Computed values

InSbO3 in R-3, sheet, 2 layers by rev-vdW-DF2 => orientationally averaged effective hole mass (harmonic average) 1.908 m0